DFT results

Calculations on the band of the Ge-H stretch of GeH bonded to B, Ge and two Si (one mode per cell) at the reacting site after the step BH3(g) + H* → BH2* + H2(g) (at a surface Ge atom next to Ge) on H:Si(001)-2×1 (in-plane cell area of 2.4 nm²) with DFT (PBEsol) (remark: the product may have lower forms) yield an average bond length for the stretching mode of 1.556 Å.
Calculations on the band of the antisymmetric In-C stretch of CH3 bonded to In (one mode per cell) at the reacting site after the step O-H* + InMe3 → O-InMe2* + CH4 on OH-terminated α-cristobalite SiO₂(101) with 4.9 single Si-OH groups per nm² (in-plane cell area of 1.6 nm²) with rev-vdW-DF2 (remark: the product may have lower forms) yield an average bond length for the stretching mode of 2.149 Å.